Formula	Space group	Functional	Longitudinal speed of sound in a polycrystal [km/s]	Transverse speed of sound in a polycrystal [km/s]	Elastic Debye temperature [K]	experimental value
GdPdAl	Pnma	DFT (PBEsol)	4.217	2.034	252.4	-
MnZn3Pt12	Im-3m	MACE-MPA-0 (machine-learned potential)	4.122	1.988	269.0	-
Pt7Ag	Fm-3m	MACE-MPA-0 (machine-learned potential)	3.962	1.742	233.7	-
NbC	F-43m	hybrid DFT (HSE06)	7.318	3.630	504.8	NbC (Fm-3m): Debye temperature 742 K (from elastic constants, per gram-atom basis, average or preferred value)